Calculated properties

formula & space group & theory & remark & result & expt. \\
\hline
Dy2Te4O11 & C2/c & r2SCAN & - & elastic constant C$_{46}$ -13.5 GPa & - \\
monoclinic Ba$_3$PoO$_6$ & P2$_1$/c & r2SCAN & - & heat of formation -2.27 eV atom⁻¹ & - \\
orthorhombic ZnBi$_2$F$_{11}$ & Ibam & r2SCAN & - & plasma frequency ω$_p$ 1.99 eV; Fermi velocity v$_F$ (rms) 4.16 ×10⁵ m/s; electrical resistivity times electron MFP 53.9 ×10⁻¹⁶ Ω m²; minimum plasma energy ħω_p 1.39 eV; Drude plasma energy (maximum over directions) 2.30 eV; resistivity–mean free path product along the best axis 40.1 ×10⁻¹⁶ Ω m² & - \\
monoclinic MoAgSr$_2$O$_6$ & P2$_1$/c & r2SCAN & elastically unstable & elastic constant C$_{46}$ 9.0 GPa & - \\
C8H20Cl2CoN4O4 & P-1 & r2SCAN+rVV10 & - & heat of formation -0.27 eV atom⁻¹ & - \\
triclinic NiLiNa$_2$Cl$_6$ & P1 & r2SCAN+U & - & Ni–Cl nearest-neighbor distance 2.25 Å; Li–Cl nearest-neighbor distance 2.38 Å; Na–Cl nearest-neighbor distance 2.71 Å & - \\
Zr2CSe & R-3m & r2SCAN & - & ρλ product along the least favorable axis 159 ×10⁻¹⁶ Ω m² & - \\
tetragonal AuLiO$_2$ & I4$_1$22 & r2SCAN & - & Li–O nearest-neighbor distance 1.98 Å; Au–O nearest-neighbor distance 2.00 Å & - \\
monoclinic La$_4$AsP$_2$Se & P2/m & r2SCAN+rVV10 & - & bulk modulus B 77 GPa & - \\
monoclinic GaRb$_3$S$_3$ & C2/m & HSE06 & - & computed E$_g$ 3.70 eV & - \\
orthorhombic GdSeCl & Pmmn & r2SCAN+rVV10 & - & volume per atom 29.2 Å3/atom & - \\
triclinic C$_9$H$_{16}$Cl$_2$NO$_8$Pr & P-1 & r2SCAN+rVV10 & - & electric field gradient V$_{zz}$ at N -2.04 ×10²¹ V/m²; asymmetry parameter η of the N EFG tensor 0.21; magnitude of the N quadrupole coupling constant 1.01 MHz; highest ν$_{NQR}$(N) 0.810 MHz & - \\
CaNiIO6 & P312 & HSE06 & - & computed band gap with SOC 2.20 eV & - \\
tetragonal barium hydride iodide & P4/nmm & r2SCAN+rVV10 & - & elastic constant C$_{11}$ 54.9 GPa; elastic constant C$_{12}$ 22.5 GPa; elastic constant C$_{13}$ 20.6 GPa; elastic constant C$_{33}$ 35.8 GPa; elastic constant C$_{44}$ 20.3 GPa; elastic constant C$_{66}$ 25.0 GPa & - \\
TiTa3Nb6 & P21/m & r2SCAN & - & ρλ product along the least favorable axis 10.3 ×10⁻¹⁶ Ω m² & - \\
Sb2S3 & P21/m & HSE06 & - & computed lowest direct bandgap 1.52 eV; computed band gap with SOC 1.40 eV; computed SOC-corrected minimum direct gap 1.40 eV & Sb2S3 (Pnma): smallest direct gap 1.72 eV (single crystal, direct, optical absorption), band gap 1.7 eV (0 K) \\